With DFT-HSE06, we obtain for KO (No. 189) a theoretical bandgap energy of 4.10 eV.